Within PBE, Al3P2As (P3m1) (+1% [0001] uniaxial strain) is found to have a lowest q = 0 optical phonon frequency ν_opt (minus sign if imaginary) of 54.01 cm-1 and a one-third of the trace of the high-frequency dielectric tensor of 8.615. hafnium germanate (Pmn21) was studied in MACE-MPA-0+D3(BJ) (machine-learned potential), where its lowest q = 0 optical phonon frequency ν_opt (minus sign if imaginary) equals 90.11 cm-1. wurtzite copper(I) chloride (P63mc) was studied in PBEsol, where its lowest q = 0 optical phonon frequency ν_opt (minus sign if imaginary) equals 36.63 cm-1. Within MACE-MPA-0 (machine-learned potential), the tantalum molybdenum nitride TaMoN2 (Pmm2) is found to have a lowest q = 0 optical phonon frequency ν_opt (minus sign if imaginary) of 143.5 cm-1. Within PBEsol, CaGeCS (Pmm2) is found to have a lowest q = 0 optical phonon frequency ν_opt (minus sign if imaginary) of 83.12 cm-1. the Ti-W compound TiW (Cmmm) was studied in PET-MAD-S 1.6 (machine-learned potential), where its lowest q = 0 optical phonon frequency ν_opt (minus sign if imaginary) equals 141.7 cm-1. ordered Si0.5Ge0.5 (P3m1) (-1% [1-100] uniaxial strain) was studied in GFN1-xTB (tight binding), where its lowest q = 0 optical phonon frequency ν_opt (minus sign if imaginary) equals 49.91 cm-1. B2 ruthenium aluminide (+0.75% (111) biaxial strain) was studied in PET-MAD-S 1.6 (machine-learned potential), where its lowest q = 0 optical phonon frequency ν_opt (minus sign if imaginary) equals 308.0 cm-1. Within Stillinger-Weber (force field), CdZnSeTe (R3m) (+1.6% biaxial strain in the (0001) plane) is found to have a lowest q = 0 optical phonon frequency ν_opt (minus sign if imaginary) of 68.67 cm-1. Within PBE, Ga2AlPAs2 (Imm2) (+0.5% (001) biaxial strain) is found to have a lowest q = 0 optical phonon frequency ν_opt (minus sign if imaginary) of 76.90 cm-1. Within PBEsol, Cr3TaCN3 (P3m1) (+1.6% uniaxial strain along [0001], other dimensions held) is found to have a lowest q = 0 optical phonon frequency ν_opt (minus sign if imaginary) of 142.8 cm-1. Within PBEsol, ordered Ge0.5Si0.5O2 (P2) (uniaxially strained by -1.5% along [001], zero transverse strain) is found to have a lowest q = 0 optical phonon frequency ν_opt (minus sign if imaginary) of 63.00 cm-1, a one-third of the trace of the high-frequency dielectric tensor of 2.840 and a n_∞ (orientational average) of 1.685. ordered CdS0.5Se0.5 (P4/mmm) (+0.8% [001] uniaxial strain) was studied in MACE-MPA-0 (machine-learned potential), where its lowest q = 0 optical phonon frequency ν_opt (minus sign if imaginary) equals 34.54 cm-1. the W-Ru-Ir-Co compound WRuIrCo (Pmmm) (+1.5% [100] uniaxial strain) was studied in MACE-MPA-0 (machine-learned potential), where its lowest q = 0 optical phonon frequency ν_opt (minus sign if imaginary) equals 112.0 cm-1. Within LDA, the strontium titanium tin oxide Sr2TiSnO6 (I4/m) is found to have a lowest q = 0 optical phonon frequency ν_opt (minus sign if imaginary) of -36.71 cm-1, a one-third of the trace of the high-frequency dielectric tensor of 4.940, a n_∞ (orientational average) of 2.223 and a double refraction (n_e − n_o) of 0.020. the Ag-Au-Sn compound AgAuSn8 (C222) was studied in SevenNet-0 (machine-learned potential) (remark: doubtful: it relaxed to a cell whose proportions differ from the given one's by over 8%), where its lowest q = 0 optical phonon frequency ν_opt (minus sign if imaginary) equals 18.21 cm-1. rutile iridium oxide (-1% [001] uniaxial strain) was studied in PBEsol, where its lowest q = 0 optical phonon frequency ν_opt (minus sign if imaginary) equals 173.1 cm-1. Within SevenNet-0 (machine-learned potential), the scandium tantalum carbide ScTaC2 (R-3m) is found to have a lowest q = 0 optical phonon frequency ν_opt (minus sign if imaginary) of 153.6 cm-1. Na2HCl (R-3m) ((0001) in-plane biaxial strain of +3%, no out-of-plane cell relaxation) was studied in PBEsol, where its lowest q = 0 optical phonon frequency ν_opt (minus sign if imaginary) equals 117.3 cm-1, its one-third of the trace of the high-frequency dielectric tensor equals 2.829, its n_∞ (orientational average) equals 1.682 and its double refraction (n_e − n_o) equals -0.039. Within PET-MAD-S 1.6+D3(BJ) (machine-learned potential), LaNbO4 (I41/a) is found to have a lowest q = 0 optical phonon frequency ν_opt (minus sign if imaginary) of 76.17 cm-1. Li2CO3 (P63/mcm) was studied in MACE-MPA-0 (machine-learned potential), where its lowest q = 0 optical phonon frequency ν_opt (minus sign if imaginary) equals 99.78 cm-1. ordered Hf0.5Zr0.5O2 (P-4m2) (under 16 GPa) was studied in PBE, where its lowest q = 0 optical phonon frequency ν_opt (minus sign if imaginary) equals 135.9 cm-1. Sc3InN4 (Pm-3m) was studied in LDA, where its lowest q = 0 optical phonon frequency ν_opt (minus sign if imaginary) equals 161.0 cm-1. Within PET-OMat-S (machine-learned potential), an isolated sheet of niobium diselenide (+1% equibiaxial in-plane strain) is found to have a lowest q = 0 optical phonon frequency ν_opt (minus sign if imaginary) of 121.6 cm-1. zirconium nitride bromide (Pmmn) (at the lattice parameters of ZrNI) was studied in PBE+D3(BJ), where its lowest q = 0 optical phonon frequency ν_opt (minus sign if imaginary) equals 43.92 cm-1, its one-third of the trace of the high-frequency dielectric tensor equals 5.232 and its n_∞ (orientational average) equals 2.287. Within PBEsol, tungsten phosphide (P-6m2) ((0001) in-plane biaxial strain of +3%, no out-of-plane cell relaxation) is found to have a lowest q = 0 optical phonon frequency ν_opt (minus sign if imaginary) of 356.8 cm-1. the Ag-Hg compound Ag2Hg (P6/mmm) was studied in PBE+D3(BJ), where its lowest q = 0 optical phonon frequency ν_opt (minus sign if imaginary) equals -54.33 cm-1. Within r2SCAN, Ga2AlAs2Sb (P3m1) (+0.5% [11-20] uniaxial strain) is found to have a lowest q = 0 optical phonon frequency ν_opt (minus sign if imaginary) of 50.42 cm-1. Within rigid-ion Morse (force field), ordered Ge0.5Sn0.5O2 (Cmmm) (-3% [010] uniaxial strain) is found to have a lowest q = 0 optical phonon frequency ν_opt (minus sign if imaginary) of 182.3 cm-1. Within PBEsol, zinc-blende cadmium selenide (F-43m) (+1.5% (111) biaxial strain) is found to have a lowest q = 0 optical phonon frequency ν_opt (minus sign if imaginary) of 162.6 cm-1. ZnSn5O6 (Cm) was studied in MACE-MPA-0+D3(BJ) (machine-learned potential), where its lowest q = 0 optical phonon frequency ν_opt (minus sign if imaginary) equals 43.21 cm-1. Within PBE, rutile tin dioxide (-1.2% (110) biaxial strain) is found to have a lowest q = 0 optical phonon frequency ν_opt (minus sign if imaginary) of 95.77 cm-1.